Calculated properties

- TaRh2 (C2/m, #12): r2SCAN mean Bader basin volume (Ta) 12.7 Å³, mean Bader basin volume (Rh) 16.2 Å³
- Ga2CrNpO8 (Cmmm): r2SCAN hole mass (along a) 5.2 m_e, hole mass (along b) 5.8 m_e
- AlCrSe3 (Pnma, #62): r2SCAN shifted to the HSE06 gap theoretical onset above band gap 0.14 eV, onset of direct absorption at 10 per μm 2.43 eV, direct absorption at 589 nm 1.9 per μm, efficiency of an ideal solar cell 0.5 μm thick by direct absorption 20.2 %
- Ta2Ni21B6 (Fm-3m, #225): r2SCAN interband ε2 (3 eV) 14, interband ε2 (5 eV) 8.4